DFT results

*CH<sub>2</sub>CH + *O → *C<sub>2</sub>H<sub>2</sub> + *OH on Ru(0001) | harmonic transition-state theory on RPBE//rev-vdW-DF2 | log10(k<sub>f</sub>/s⁻¹) at 200 °C, per site at unit coverages: -0.5 | log10(k<sub>f</sub>/s⁻¹) at 300 °C, per site at unit coverages: 1.9 | log10(k<sub>f</sub>/s⁻¹) at 400 °C, per site at unit coverages: 3.5 | lg(k<sub>rev</sub>/s⁻¹) at 300 °C, site-normalised, unit coverages: 3.3